DFT results

Compound, Symmetry, Functional, Formation energy per atom [eV atom⁻¹]
NaYSn, P6₃/mmc, r2SCAN meta-GGA, -0.61